Simulation summary

Experimentally, Nb3Ir (Pm-3n) has a = 5.133 Å (A15). According to r²SCAN, Nb3Ir (space group Pm-3n) has a lattice constant a of 5.148 Å. According to GGA-PBEsol, ruthenium lead oxide (Ru₄Pb₄O₁₃) (space group I4̄m2, no. 119) has a lattice constant a of 7.214 Å and a lattice constant c of 10.20 Å. At the GGA-PBEsol level, Si3GeSn2 (space group Imm2) shows a lattice constant a of 4.118 Å, a lattice constant b of 4.133 Å, a lattice constant c of 17.52 Å, a density of 4.391 g/cm³, a mean distance to the nearest neighbour of 2.495 Å and a shortest distance between two atoms other than H of 2.413 Å. According to GGA-PBE, Li₂Mg intermetallic (space group Cmcm, no. 63) has a lattice constant a of 4.884 Å, a lattice constant b of 10.22 Å, a lattice constant c of 4.918 Å, a density of 1.034 g/cm³, a mean distance to the nearest neighbour of 2.939 Å and a shortest distance between two atoms of 2.932 Å.